Simulation summary

With DFT-r2SCAN, we obtain for cubic Mg₂Sc₆N (#225) a mean Bader charge on scandium atoms of 0.85 e and a mean Bader charge on nitrogen atoms of -2.25 e.
With r2SCAN+U, we obtain for monoclinic CuAg₂P₂O₇ (#15) a P-site Vzz of 5.37 ×10²¹ V/m² and a quadrupole asymmetry parameter for phosphorus of 0.46.